Within r2SCAN, Ag6Au3In2 (C2/m) is found to have a ρλ figure of merit along the worst transport axis of 13.3 ×10⁻¹⁶ Ω m².